Calculations on the protolytic elimination of HBr from TaBr2F3 + HF to form TaBrF4 in the gas phase with transition-state theory with Eckart tunneling on r²SCAN-D4//ωB97X-D3(BJ) (remark: the same calculation in ωB97M-V missed its lab check on rates; overstated, as the saddle lies below the reactants) yield a log10 of the rate constant in cm³ molecule⁻¹ s⁻¹ (100 °C, high-pressure limit) of -10.3, a log10 of the rate constant in cm³ molecule⁻¹ s⁻¹ (200 °C, high-pressure limit) of -10.9, a log10 of the rate constant in cm³ molecule⁻¹ s⁻¹ (300 °C, high-pressure limit) of -11.2 and a log10 of the rate constant in cm³ molecule⁻¹ s⁻¹ (400 °C, high-pressure limit) of -11.5.
With DFT-PBEsol, we obtain for the band of the bend of SiH bonded to three Ge (mixed with the bend of SiH bonded to two Ge and Si; 2 modes per cell) at the reacting site before the step Si-H* + Hf(NMe2)4 → Si-Hf(NMe2)3* + HNMe2 on hydrogen-terminated Si0.5Ge0.5(100) (2×1 reconstruction, one hydrogen atom at each end of every dimer) (in-plane cell area of 1.2 nm²) (remark: not checked against measurements; one random arrangement of the alloy) an infrared intensity (per cell, field normal to the surface) of 0.1 km/mol.
With rev-vdW-DF2, we obtain for the reaction I2* → 2 I* on Mo/Si-terminated tetragonal MoSi2(110) (remark: this method missed its lab check; no saddle, as the path falls straight to the products; a reactant or product has no intact minimum) an energy of the proposed path's top relative to the gas-phase reactant of -1.57 eV.
With PBEsol on r²SCAN geometries, we obtain for vacancy-mediated sodium diffusion in orthorhombic RhSi (rhodium monosilicide) (space group No. 62) (substitutional on the Si site, paired with a Si vacancy, b < a < c setting) (remark: not checked against measurements; activation energies built on it missed their lab check) a migration barrier (along [010]) of 1.15 eV, a upper bound on the migration barrier (in all three dimensions) of 2.07 eV and a top of the highest hop in which the guest moves (above the lowest guest-vacancy pair) of 0.37 eV.
Calculations on subsurface S_i in Ru(10-11) (areal sulfur concentration 1.5 nm⁻², lowest-energy configuration with the atom 2.15–4.3 Å below the surface) with rev-vdW-DF2 (remark: this method missed its lab check on pure metals; a host atom moved far off its site) yield an absorption energy (S taken from gaseous H2S minus H2, negative if exothermic) of 2.51 eV and an energy relative to S on the surface of 5.64 eV.
With r²SCAN+rVV10, we obtain for a supported Ta_2 cluster on Mo(110) with a half-monolayer (2×1) adlayer of O in 3-fold hollows (lowest-energy configuration found, surface reaction allowed) (remark: it reacts with the surface, and a lower structure may well be missing) a shortest Ta-Ta distance within the cluster of 3.03 Å, a shortest distance to a surface O atom of 1.89 Å, a net Bader charge on the cluster of 3.11 e, a net Hirshfeld spin moment on the cluster of 0.0 μB and an adhesion energy against the free cluster frozen in this shape (positive if bound) of 14.28 eV.
Calculations on a free-standing Hf0.5Zr0.5O2 slab (parent phase: polar orthorhombic Pca21, orientation: (011), cation layers: 8) (P ∥ c, alt. Hf/Zr planes, 1×2 cell, 1 O²⁻ per 75 Å² relocated from (−) face to (+) face) with r²SCAN+rVV10 (remark: not checked against measurements) yield a change from the bulk in the spacing between cation layers 3 and 4 (counted from the polarization's positive face) of -3.0 % and a change from the bulk in the spacing between cation layers 4 and 5 (counted from the polarization's positive face) of 1.5 %.
Calculations on MeCpH_ads → MeCp_ads + H_ads on Ir(100) (MeCpH: 1-methylcyclopentadiene) with RPBE//rev-vdW-DF2 yield an activation barrier from the adsorbed reactant of 0.36 eV and an energy of the transition state relative to the gas-phase reactant of -1.03 eV.
With DFT-r2SCAN, we obtain for S_i migration in wurtzite zinc monoxide (path: the lowest for long-range travel, charge 0) (remark: not checked against measurements) a migration barrier of 0.79 eV.
With harmonic transition-state theory on r²SCAN+rVV10//rev-vdW-DF2, we obtain for the reaction CH2OH* → CHOH* + H* on Al-terminated D023-ZrAl3(110) (remark: the same calculation in rev-vdW-DF2 missed its lab check on barriers) a log10 of the forward rate constant in s⁻¹ (200 °C) of -2.1, a log10 of the forward rate constant in s⁻¹ (300 °C) of 0.4, a log10 of the forward rate constant in s⁻¹ (400 °C) of 2.3 and a log10 of the backward rate constant in s⁻¹ (300 °C, per site at unit coverages) of 6.6.
Calculations on As on Ga's site in zinc-blende GaP (space group F-43m) (charge -1, spin 1/2, about C3v symmetry, nucleus: As with 3 P at 2.40 to 2.42 Å, part of the defect and with the most spin) with DFT-HSE06 (remark: the isotropic part lacks core polarization; in a test radical the isotropic part was over 25% off the all-electron value) yield a principal ⁷⁵As hyperfine value (smallest in size) of 1504 MHz, a principal ⁷⁵As hyperfine value (middle in size) of 1504 MHz and a principal ⁷⁵As hyperfine value (largest in size) of 1846 MHz.
With RPBE//rev-vdW-DF2, we obtain for vtms adsorbed on Al/Cu-terminated η2-CuAl(001) (axes b < c < a) (vtms: vinyltrimethylsilane, SiC5H12) (remark: the same calculation in rev-vdW-DF2 missed its lab check) an adsorption energy (negative if bound) of -0.66 eV and a formation energy (against CH4(g), SiH4(g) and H2(g)) of 3.02 eV.
Calculations on gaseous Si(CF3) (name: (trifluoromethyl)silicon) with G0W0@ωB97X-D3(BJ)//ωB97X-D3(BJ) (remark: not checked against measurements) yield a binding energy of occupied level 1 (counted from the highest, with levels of like energy grouped) of 8.6 eV, a binding energy of occupied level 2 (counted from the highest, with levels of like energy grouped) of 10.8 eV, a binding energy of occupied level 3 (counted from the highest, with levels of like energy grouped) of 11.2 eV, a binding energy of occupied level 4 (counted from the highest, with levels of like energy grouped) of 14.8 eV, a binding energy of occupied level 5 (counted from the highest, with levels of like energy grouped) of 15.1 eV and a binding energy of occupied level 6 (counted from the highest, with levels of like energy grouped) of 15.6 eV.
Calculations on a surface In atom (bonded to 5 O, and to O of the adsorbate; 0.9 Å below the adsorbate-free surface's top heavy atom) beside intact adsorbed MeOH on bare (111) surface of cubic bixbyite In2O3 (coverage 0.56 × 10¹⁴ cm⁻²) with PBEsol ΔSCF on r²SCAN+rVV10 geometries (remark: its calibration, in a metal, may not carry over) yield a core-level In 3d5/2 binding energy (from the vacuum level of the adsorbate-free surface, calibrated to one measured line) of 449.22 eV.
With r²SCAN ΔSCF on r²SCAN+rVV10 geometries, we obtain for an In atom (in CH4InO; bonded to O and C, and to 2 O of the surface) of the adsorbed product of the step O-InMe2* + H2O → O-InMe(OH)* + CH4 (earlier: InMe3 binds at O-H and loses Me as CH4) on hydroxylated SnO2(110) surface of rutile carrying 4.7 terminal plus 4.7 bridging OH per nm² (coverage 0.78 × 10¹⁴ cm⁻²) (remark: its lab check passed, but had no case like this; its calibration, in a metal, may not carry over; the product may have lower forms) a core-level In 3d5/2 binding energy (from the vacuum level of the adsorbate-free surface, calibrated to one measured line) of 450.64 eV.
Calculations on the band of the O-H stretch of OH bonded to Si (one mode per cell) at the reacting site before the step O-SiMe3* + MoO2Cl2 → O-MoO2Cl* + SiMe3Cl (earlier: SiMe3(NMe2) binds at O-H and loses NMe2 as HNMe2) on hydroxylated α-cristobalite SiO2(101) (single silanols, 4.9 OH/nm²) (in-plane cell area of 1.6 nm²) with rev-vdW-DF2 (remark: not checked against measurements) yield an infrared intensity (per cell, field normal to the surface) of 30 km/mol.
Calculations on a Ga atom (bonded to 4 O at 1.81 to 1.87 Å) (the highest in coupling of 3 such) in non-crystalline Ga-Zn oxide of metal composition Ga:Zn = 2:1 (no defects, quench #5) with LAK on r²SCAN geometries (remark: such values missed their lab check; a learned potential made the glass) yield a quadrupole coupling C_Q of ⁷¹Ga of 16.6 MHz.
Calculations on an In atom (bonded to 5 O at 2.00 to 2.39 Å) in amorphous In-Ga oxide (In:Ga = 2:1) (defect-free, quenched sample 4) with LAK on r²SCAN geometries (remark: such values missed their lab check, which had only other elements; a learned potential made the glass) yield a quadrupole coupling C_Q of ¹¹⁵In of 313 MHz.
Calculations on Y migration by the vacancy mechanism in cubic Sc2O3 (space group Ia-3) (path: the lowest for long-range travel along one line, on Sc's site, paired with a vacancy of Sc, charge -3) with DFT-HSE06 (remark: a rival form or path lies close; not checked against measurements) yield a migration volume (positive if pressure raises the barrier) of 0.7 Å³, a slope of the migration barrier with tensile biaxial strain in the (001) plane (minimum over orientations) of -140 meV/%, a slope of the migration barrier with tensile biaxial strain in the (001) plane (maximum over orientations) of 112 meV/%, a slope of the migration barrier with tensile strain under uniaxial stress along [110] (minimum over orientations) of -131 meV/% and a slope of the migration barrier with tensile strain under uniaxial stress along [110] (maximum over orientations) of 75 meV/%.
With r²SCAN+rVV10, we obtain for the reaction 1/2 Cl2(g) → Cl(surface) on initially bare Pd(111), after adsorbing 5.1 Cl per nm² (0.79 nm² cell) (remark: this method missed its lab check; its electronic state is in doubt; r2SCAN+rVV10's magnetism here may be an artefact) a mean reaction energy (from zero up to this coverage) of -2.06 eV and a mean reaction energy (from 3.8 per nm² up to this coverage) of -1.91 eV.
Calculations on the reaction Ta((CH3)3CN)(N(CH3)2)3(NH)* → Ta((CH3)3CN)(N(CH3)2)2(NH)* + N(CH3)2* on N-terminated ε-TaN(10-11) with rev-vdW-DF2 yield a Ta-N distance in the transition state (breaking bond) of 2.81 Å, a magnitude of the transition state's imaginary frequency (rigid slab) of 139 cm-1, a net Bader charge on the adsorbate in the transition state of -1.12 e and a zero-point correction to the forward barrier of 0.00 eV.
Calculations on the ligand transfer F* + GaCl3 → Cl* + GaFCl2, which hands Cl to a top Zr atom (originally bonded to 6 F) on β-ZrF4(100) surface (surface area of 1.54 nm² per cell) with HSE06-D3(BJ)//r²SCAN+rVV10 (remark: not checked against measurements) yield an adsorption energy before reaction (negative if bound) of -1.22 eV, a reaction energy (from the separated reactants to the separated products) of 0.60 eV, a reaction energy (from the separated reactants to the adsorbed products, before desorption) of -0.81 eV and a desorption energy of the gaseous product of 1.42 eV.
Calculations on interstitial H near the pseudomorphic Al0.5Ga0.5N/GaN(0001) interface (2.4 Å into the Al0.5Ga0.5N from interface 1, the Ga face, (0001), of GaN against Al0.5Ga0.5N, bonded to 1 N at charge +1, bonded to 1 Al + 2 Ga at charge -1) with HISS (remark: one site in one model; one charge is only metastable; the same calculation in HSE06 missed its lab check) yield a transition level above valence band of GaN (+1/0) of 4.15 eV.
With ωB97M-V/SMD//B3LYP-D4 with no outer waters, we obtain for the aqueous conversion of [Sn(C2H7NO)(OH)(H2O)]⁺ (distorted seesaw, singlet, ligand bound by 1 alcohol OH and 1 amine N, protonated at coordinated alcohol O) to [Sn(C2H7NO)(OH)]⁺ (trigonal pyramidal, singlet, ligand bound by 1 alcohol OH and 1 amine N, protonated at coordinated alcohol O) (balanced by liquid water; ligand, in any protonation state: ethanolamine) (remark: not checked against measurements) a standard Gibbs energy change at 25 °C of 1.5 kJ/mol.
Calculations on C on O's site next to Ca on Zr's site in monoclinic ZrO2 (space group P21/c) (charge -2, on the O site with 3 Zr at 2.05 to 2.16 Å, atom: C with 1 O at 1.54 Å and 3 Zr at 2.18 to 2.38 Å, part of the defect) with DFT-r2SCAN yield a Bader charge of C (ground state) of -0.91 e.
With DFT-r2SCAN, we obtain for an O atom (neighbours Ga at 1.90 Å (which has 4 O), In at 2.08 Å (5 O), In at 2.19 Å (6 O); 2.47 Å from the defect) at interstitial H (charge -1; as H on metal; nearest metals Zn at 1.6 Å, Ga at 1.8 Å, In at 3.1 Å, In at 3.3 Å and In at 3.3 Å) in a-InGaZnO (In:Ga:Zn = 3:1:1) (remark: such values missed their lab check; a learned potential made the glass; usually not the lowest form at this charge) a quadrupole coupling C_Q of ¹⁷O of 4.94 MHz and a field-gradient asymmetry η of 0.51.
Calculations on Si-N bond breaking at SiF2-NH of the SiF2NH(SiH2NH) ring, a model cluster for silicon nitride, by HF in the presence of H3O⁺ in water (1 M pre-complexed etchant, +3 explicit H2O, associative route) with ωB97M-V/C-PCM//B3LYP-D4 (remark: this method missed its lab check; in ωB97M-V/SMD it lies below a neighboring minimum, so is no barrier from that side) yield a Gibbs energy of the first transition state relative to the separated reactants (Si-F forms and H transfer, 25 °C) of 23.9 kJ/mol.
Calculations on the reaction Ga(CH3)3(g) → Ga(CH3)2* + CH3* (dissociative adsorption; Ga(CH3)2 goes to the N atom and CH3 to the Ga atom) at two bonded surface atoms (bare Ga and bare N) on GaN (10-10) (clean, 1 Mg in nearest like top-layer site not bonded to reaction site) (A = 1.32 nm² per surface cell) with r²SCAN+rVV10 (remark: not checked against measurements) yield an adsorption energy before reaction (negative if bound) of -1.87 eV and a reaction energy (from the separated reactants to the product) of -2.41 eV.
With HSE06 on r²SCAN geometries, we obtain for an In atom (bonded to 5 O; 3.41 Å from the defect) at interstitial H (charge -1; as a hydroxyl; nearest metals Zn at 2.4 Å, Zn at 2.4 Å, Zn at 2.5 Å, In at 2.5 Å and In at 3.1 Å) in non-crystalline In-Zn oxide of metal composition In:Zn = 5:1 (remark: such values missed their lab check, which had only other elements; a learned potential made the glass; metals trap two of the electrons, and in HSE06 such forms are almost never as stable as charge +1; includes a lasting rearrangement of the glass) a quadrupole coupling C_Q of ¹¹⁵In of -250 MHz.
With DFT-HSE06, we obtain for an O vacancy with added 2 H near the interface of amorphous Al2O3 on β-Ga2O3(-201) (3.3 Å into the β-Ga2O3 from interface 1) (remark: one site in one model; the passivant doesn't stay bonded at the defect; not checked against measurements) a binding energy (positive if bound) relative to 2 separate atoms of interstitial H 4.3 Å into the β-Ga2O3 (Fermi level at the VBM of β-Ga2O3) of -1.20 eV.
With rev-vdW-DF2, we obtain for H2O on Ni/Si-terminated NiSi(111) in the presence of preadsorbed oxygen (13.0 × 10¹⁴ atoms/cm²) (in-plane cell area 1.16 nm²) (remark: this method missed its lab check on clean surfaces; the surface itself rearranges; the layer rearranges into a lower form than its reference; the layer has a lower arrangement that the search missed; may include a further rebuilding of the surface) an adsorption energy (negative if bound) of -1.09 eV and a change in adsorption energy from the clean surface (positive if weaker) of -0.50 eV.
Calculations on the aqueous conversion of [Cr(C3H3O4)(H2O)4]²⁺ (octahedral, quartet, ligand bound by 2 carboxyl O, protonated at carboxyl O) to [Cr(C3H3O4)(H2O)5]²⁺ (octahedral, quartet, ligand bound by 1 carboxyl O, protonated at carboxyl O) (balanced by liquid water; ligand, in any protonation state: malonate) with r²SCAN-D4/SMD//B3LYP-D4 with no outer waters (remark: not checked against measurements) yield a standard Gibbs energy change at 25 °C of -4.2 kJ/mol.